DFT results

Au3Ca4As [#139] | r2SCAN | C_abs/V of a small sphere in water (400–700 nm) 26 μm²/μm³ | C_abs/V of a small sphere in water (700–1350 nm) 8.4 μm²/μm³